Computed values

V2Pd8Ga (#12); r²SCAN; intraband plasma frequency 2.24 eV; v_F,rms 1.95 ×10⁵ m/s; product of resistivity and mean free path 21.1 ×10⁻¹⁶ Ω m²; minimum unscreened plasma frequency 2.06 eV; maximum plasma frequency 2.36 eV; product of bulk resistivity and mean free path (ρ_0λ) along the optimal axis 18.7 ×10⁻¹⁶ Ω m²
Ti3Rh4Zn (R-3m); r²SCAN; intraband plasma frequency 3.46 eV; v_F,rms 2.38 ×10⁵ m/s; product of resistivity and mean free path 10.7 ×10⁻¹⁶ Ω m²; minimum unscreened plasma frequency 3.27 eV; maximum plasma frequency 3.55 eV; product of bulk resistivity and mean free path (ρ_0λ) along the optimal axis 10.4 ×10⁻¹⁶ Ω m²
LaNi2Zn4 (#136); r²SCAN; intraband plasma frequency 4.39 eV; v_F,rms 5.01 ×10⁵ m/s; product of resistivity and mean free path 13.7 ×10⁻¹⁶ Ω m²; minimum unscreened plasma frequency 3.87 eV; maximum plasma frequency 5.29 eV; product of bulk resistivity and mean free path (ρ_0λ) along the optimal axis 9.84 ×10⁻¹⁶ Ω m²
YMgSi2 (#141); r²SCAN; intraband plasma frequency 3.08 eV; v_F,rms 5.61 ×10⁵ m/s; product of resistivity and mean free path 32.6 ×10⁻¹⁶ Ω m²; minimum unscreened plasma frequency 1.85 eV; maximum plasma frequency 3.54 eV; product of bulk resistivity and mean free path (ρ_0λ) along the optimal axis 25.8 ×10⁻¹⁶ Ω m²
W2RhPt (Pmm2); r²SCAN; intraband plasma frequency 5.70 eV; v_F,rms 6.34 ×10⁵ m/s; product of resistivity and mean free path 9.77 ×10⁻¹⁶ Ω m²; minimum unscreened plasma frequency 4.34 eV; maximum plasma frequency 6.86 eV; product of bulk resistivity and mean free path (ρ_0λ) along the optimal axis 7.24 ×10⁻¹⁶ Ω m²
Mg3AgIn (#221); r²SCAN; intraband plasma frequency 5.87 eV; v_F,rms 9.69 ×10⁵ m/s; product of resistivity and mean free path 14.5 ×10⁻¹⁶ Ω m²
La5Ir2Sn (#140); r²SCAN; intraband plasma frequency 2.26 eV; v_F,rms 2.50 ×10⁵ m/s; product of resistivity and mean free path 26.9 ×10⁻¹⁶ Ω m²; minimum unscreened plasma frequency 1.51 eV; maximum plasma frequency 2.55 eV; product of bulk resistivity and mean free path (ρ_0λ) along the optimal axis 21.8 ×10⁻¹⁶ Ω m²
Ca2GaBiP (#11); r²SCAN+rVV10; intraband plasma frequency 2.17 eV; v_F,rms 3.50 ×10⁵ m/s; product of resistivity and mean free path 39.4 ×10⁻¹⁶ Ω m²; minimum unscreened plasma frequency 1.50 eV; maximum plasma frequency 2.77 eV; product of bulk resistivity and mean free path (ρ_0λ) along the optimal axis 26.9 ×10⁻¹⁶ Ω m²
Ca5Pt2Ge (#140); r²SCAN; intraband plasma frequency 2.20 eV; v_F,rms 2.96 ×10⁵ m/s; product of resistivity and mean free path 33.8 ×10⁻¹⁶ Ω m²; minimum unscreened plasma frequency 1.90 eV; maximum plasma frequency 2.34 eV; product of bulk resistivity and mean free path (ρ_0λ) along the optimal axis 30.8 ×10⁻¹⁶ Ω m²
TaNi7Pt4 (#2); r²SCAN; intraband plasma frequency 3.81 eV; v_F,rms 2.92 ×10⁵ m/s; product of resistivity and mean free path 11.9 ×10⁻¹⁶ Ω m²; minimum unscreened plasma frequency 3.35 eV; maximum plasma frequency 4.16 eV; product of bulk resistivity and mean free path (ρ_0λ) along the optimal axis 10.2 ×10⁻¹⁶ Ω m²
TiCuIn2 (#123); r²SCAN; intraband plasma frequency 3.63 eV; v_F,rms 4.76 ×10⁵ m/s; product of resistivity and mean free path 19.9 ×10⁻¹⁶ Ω m²; minimum unscreened plasma frequency 3.30 eV; maximum plasma frequency 4.20 eV; product of bulk resistivity and mean free path (ρ_0λ) along the optimal axis 15.0 ×10⁻¹⁶ Ω m²
CeIr3 (#166); r²SCAN; intraband plasma frequency 2.28 eV; v_F,rms 2.27 ×10⁵ m/s; product of resistivity and mean free path 22.6 ×10⁻¹⁶ Ω m²; minimum unscreened plasma frequency 2.16 eV; maximum plasma frequency 2.51 eV; product of bulk resistivity and mean free path (ρ_0λ) along the optimal axis 20.2 ×10⁻¹⁶ Ω m²
SrAg3Al3 (#11); r²SCAN; intraband plasma frequency 3.73 eV; v_F,rms 6.35 ×10⁵ m/s; product of resistivity and mean free path 23.8 ×10⁻¹⁶ Ω m²; minimum unscreened plasma frequency 3.14 eV; maximum plasma frequency 4.21 eV; product of bulk resistivity and mean free path (ρ_0λ) along the optimal axis 19.8 ×10⁻¹⁶ Ω m²
Zr4SnN2S (P-6m2); r²SCAN; intraband plasma frequency 4.98 eV; v_F,rms 5.46 ×10⁵ m/s; product of resistivity and mean free path 12.2 ×10⁻¹⁶ Ω m²; minimum unscreened plasma frequency 2.99 eV; maximum plasma frequency 5.73 eV; product of bulk resistivity and mean free path (ρ_0λ) along the optimal axis 9.38 ×10⁻¹⁶ Ω m²
YPd2Au (#123); r²SCAN; intraband plasma frequency 3.31 eV; v_F,rms 6.50 ×10⁵ m/s; product of resistivity and mean free path 33.7 ×10⁻¹⁶ Ω m²; minimum unscreened plasma frequency 3.27 eV; maximum plasma frequency 3.33 eV; product of bulk resistivity and mean free path (ρ_0λ) along the optimal axis 32.9 ×10⁻¹⁶ Ω m²
CuMn4InSe8 (#216); r²SCAN; intraband plasma frequency 2.33 eV; v_F,rms 3.46 ×10⁵ m/s; product of resistivity and mean free path 33.2 ×10⁻¹⁶ Ω m²; current spin polarization 99 %
Ti6ZnAl5 (#65); r²SCAN; intraband plasma frequency 2.87 eV; v_F,rms 3.44 ×10⁵ m/s; product of resistivity and mean free path 22.4 ×10⁻¹⁶ Ω m²; minimum unscreened plasma frequency 2.51 eV; maximum plasma frequency 3.05 eV; product of bulk resistivity and mean free path (ρ_0λ) along the optimal axis 20.0 ×10⁻¹⁶ Ω m²
GdZn2 (#74); r²SCAN; intraband plasma frequency 3.81 eV; v_F,rms 3.99 ×10⁵ m/s; product of resistivity and mean free path 15.1 ×10⁻¹⁶ Ω m²; minimum unscreened plasma frequency 3.51 eV; maximum plasma frequency 4.08 eV; product of bulk resistivity and mean free path (ρ_0λ) along the optimal axis 14.0 ×10⁻¹⁶ Ω m²
SrSb2 (#35); r²SCAN+rVV10; intraband plasma frequency 2.06 eV; v_F,rms 4.94 ×10⁵ m/s; product of resistivity and mean free path 59.2 ×10⁻¹⁶ Ω m²; minimum unscreened plasma frequency 1.99 eV; maximum plasma frequency 2.11 eV; product of bulk resistivity and mean free path (ρ_0λ) along the optimal axis 56.2 ×10⁻¹⁶ Ω m²
Sr2HfPt4Ga3 (P-4m2); r²SCAN; intraband plasma frequency 3.22 eV; v_F,rms 3.40 ×10⁵ m/s; product of resistivity and mean free path 17.9 ×10⁻¹⁶ Ω m²; minimum unscreened plasma frequency 1.52 eV; maximum plasma frequency 3.80 eV; product of bulk resistivity and mean free path (ρ_0λ) along the optimal axis 12.8 ×10⁻¹⁶ Ω m²
Ag3Au2Ge (#74); r²SCAN; intraband plasma frequency 5.33 eV; v_F,rms 8.11 ×10⁵ m/s; product of resistivity and mean free path 15.2 ×10⁻¹⁶ Ω m²; minimum unscreened plasma frequency 4.46 eV; maximum plasma frequency 5.75 eV; product of bulk resistivity and mean free path (ρ_0λ) along the optimal axis 13.0 ×10⁻¹⁶ Ω m²
Y4PdGa3 (#25); r²SCAN; intraband plasma frequency 2.51 eV; v_F,rms 2.77 ×10⁵ m/s; product of resistivity and mean free path 23.7 ×10⁻¹⁶ Ω m²; minimum unscreened plasma frequency 1.46 eV; maximum plasma frequency 3.20 eV; product of bulk resistivity and mean free path (ρ_0λ) along the optimal axis 15.2 ×10⁻¹⁶ Ω m²
Y4PI5 (C2/m); r²SCAN+rVV10; intraband plasma frequency 1.82 eV; v_F,rms 3.70 ×10⁵ m/s; product of resistivity and mean free path 64.1 ×10⁻¹⁶ Ω m²; minimum unscreened plasma frequency 0.64 eV; maximum plasma frequency 2.97 eV; product of bulk resistivity and mean free path (ρ_0λ) along the optimal axis 26.6 ×10⁻¹⁶ Ω m²
Ta2Ru5GaB2 (#127); r²SCAN; intraband plasma frequency 3.41 eV; v_F,rms 4.00 ×10⁵ m/s; product of resistivity and mean free path 18.4 ×10⁻¹⁶ Ω m²; minimum unscreened plasma frequency 1.80 eV; maximum plasma frequency 5.34 eV; product of bulk resistivity and mean free path (ρ_0λ) along the optimal axis 8.17 ×10⁻¹⁶ Ω m²
NbNi3Si2 (C2/m); r²SCAN; intraband plasma frequency 1.90 eV; v_F,rms 1.57 ×10⁵ m/s; product of resistivity and mean free path 23.5 ×10⁻¹⁶ Ω m²; minimum unscreened plasma frequency 1.62 eV; maximum plasma frequency 2.08 eV; product of bulk resistivity and mean free path (ρ_0λ) along the optimal axis 19.4 ×10⁻¹⁶ Ω m²
Y3Al2Sn2 (#71); r²SCAN; intraband plasma frequency 3.11 eV; v_F,rms 3.94 ×10⁵ m/s; product of resistivity and mean free path 21.3 ×10⁻¹⁶ Ω m²; minimum unscreened plasma frequency 2.66 eV; maximum plasma frequency 3.77 eV; product of bulk resistivity and mean free path (ρ_0λ) along the optimal axis 15.0 ×10⁻¹⁶ Ω m²
LaZn2 (P63/mmc); r²SCAN; intraband plasma frequency 3.59 eV; v_F,rms 4.74 ×10⁵ m/s; product of resistivity and mean free path 19.9 ×10⁻¹⁶ Ω m²; minimum unscreened plasma frequency 3.03 eV; maximum plasma frequency 3.84 eV; product of bulk resistivity and mean free path (ρ_0λ) along the optimal axis 18.6 ×10⁻¹⁶ Ω m²
BaMg9Pt2 (#141); r²SCAN; intraband plasma frequency 3.05 eV; v_F,rms 3.51 ×10⁵ m/s; product of resistivity and mean free path 20.8 ×10⁻¹⁶ Ω m²; minimum unscreened plasma frequency 2.87 eV; maximum plasma frequency 3.14 eV; product of bulk resistivity and mean free path (ρ_0λ) along the optimal axis 20.0 ×10⁻¹⁶ Ω m²
DyAgSb2 (#129); r²SCAN; intraband plasma frequency 4.54 eV; v_F,rms 8.24 ×10⁵ m/s; product of resistivity and mean free path 22.8 ×10⁻¹⁶ Ω m²; minimum unscreened plasma frequency 2.08 eV; maximum plasma frequency 5.37 eV; product of bulk resistivity and mean free path (ρ_0λ) along the optimal axis 17.0 ×10⁻¹⁶ Ω m²
Pd8Te (#139); r²SCAN; intraband plasma frequency 4.30 eV; v_F,rms 3.30 ×10⁵ m/s; product of resistivity and mean free path 10.4 ×10⁻¹⁶ Ω m²; minimum unscreened plasma frequency 4.15 eV; maximum plasma frequency 4.60 eV; product of bulk resistivity and mean free path (ρ_0λ) along the optimal axis 9.37 ×10⁻¹⁶ Ω m²
Ba3IrZn2 (#62); r²SCAN; intraband plasma frequency 1.69 eV; v_F,rms 2.17 ×10⁵ m/s; product of resistivity and mean free path 41.2 ×10⁻¹⁶ Ω m²; minimum unscreened plasma frequency 1.41 eV; maximum plasma frequency 2.11 eV; product of bulk resistivity and mean free path (ρ_0λ) along the optimal axis 29.2 ×10⁻¹⁶ Ω m²
Ni3Ru2Ir4 (#12); r²SCAN; intraband plasma frequency 4.69 eV; v_F,rms 3.22 ×10⁵ m/s; product of resistivity and mean free path 7.95 ×10⁻¹⁶ Ω m²; minimum unscreened plasma frequency 3.54 eV; maximum plasma frequency 5.26 eV; product of bulk resistivity and mean free path (ρ_0λ) along the optimal axis 6.77 ×10⁻¹⁶ Ω m²